According to r2SCAN+rVV10, a neutral selenium vacancy defect in stannite CuZn2GaSe4 has a vacancy-induced change in total magnetic moment of 0.00 Bohr magnetons.